First-principles data

GeI$_4$ on clean Cu(111), coverage 1.14 per nm², reacted: split into GeI (on Cu) and 3 × I (on Cu), 3 Ge-I bonds opened by r2SCAN+rVV10 => shortest adsorbate–surface I–Cu distance 2.62 Å, shortest adsorbate–surface Ge–Cu distance 2.37 Å